Calculated properties

| compound | system | theory | remark | result |
|---|---|---|---|---|
| clean W(110) | reaction Mo(cht)(CO)3 → C10H7MoO3* + H* (by C-H scission; Mo(cht)(CO)3 = tricarbonyl(cycloheptatriene)molybdenum) at a full inhibitor layer of butanal (bound by butanal → C4H7O* + ½ H2; 4.0 per nm²), 1.48 nm² cell, gas at 10 Pa | transition-state theory on r2SCAN+rVV10 | not checked against measurements; a product has no bond to the surface, and might desorb; with estimated vibrations | log10 of the net rate per site in s⁻¹ at 150 °C, for this reaction in the absence of competing ones -27.9; log10 of the net rate per site in s⁻¹ at 250 °C, for this reaction in the absence of competing ones -23.5; log10 of the net rate per site in s⁻¹ at 350 °C, for this reaction in the absence of competing ones -20.4 |
| amorphous SiO$_{2}$ with 4.1 OH/nm² | reaction O-H* + SiH2I2 → O-SiHI2* + H2 at a full inhibitor layer of (dimethylamino)trimethylsilane (bound by SiMe3(NMe2) + H* → SiC3H9* + C2H7N; 2.8 per nm²), less one molecule per cell,, 1.45 nm² cell, gas at 10 Pa | transition-state theory on HSE06-D3(BJ)//r2SCAN+rVV10 | not checked against measurements; a higher saddle may lie on the way; an unconfirmed saddle; one patch of a glass that a learned potential made; the slab has a lower form; with estimated vibrations | log10 of the net rate per site in s⁻¹ at 250 °C, for this reaction in the absence of competing ones -12.8; log10 of the net rate per site in s⁻¹ at 400 °C, for this reaction in the absence of competing ones -10.2; log10 of the net rate per site in s⁻¹ at 550 °C, for this reaction in the absence of competing ones -8.5 |
| amorphous HfO$_{2}$ with 6.7 OH/nm² | reaction O-H* + Hf(NMe2)4 → O-Hf(NMe2)3* + HNMe2 (Hf(NMe2)4 = tetrakis(dimethylamido)hafnium) at a full inhibitor layer of p-toluidine (bound by toluidine + OH* → C7H8N* + H2O; 4.2 per nm²), 1.19 nm² cell, gas at 10 Pa | transition-state theory on rev-vdW-DF2//r2SCAN+rVV10 | not checked against measurements; from a constrained structure, not a true saddle; one patch of a glass that a learned potential made; the final products' energy is unknown; with estimated vibrations | log10 of the net rate per site in s⁻¹ at 150 °C, for this reaction in the absence of competing ones -71.6; log10 of the net rate per site in s⁻¹ at 250 °C, for this reaction in the absence of competing ones -58.9; log10 of the net rate per site in s⁻¹ at 350 °C, for this reaction in the absence of competing ones -50.3 |
| bare Cu(111) | reaction Ru(EtCp)2 → Ru(EtCp)* + EtCp* (Ru(EtCp)2 = bis(ethylcyclopentadienyl)ruthenium) at a full inhibitor layer of 1,3-diisopropylimidazol-2-ylidene (bound by IiPr → IiPr*; 1.3 per nm²), less one molecule per cell,, 1.48 nm² cell, gas at 10 Pa | transition-state theory on optB88-vdW//r2SCAN+rVV10 | not checked against measurements; with estimated vibrations | log10 of the net rate per site in s⁻¹ at 150 °C, for this reaction in the absence of competing ones -11.6; log10 of the net rate per site in s⁻¹ at 250 °C, for this reaction in the absence of competing ones -8.8; log10 of the net rate per site in s⁻¹ at 350 °C, for this reaction in the absence of competing ones -8.8 |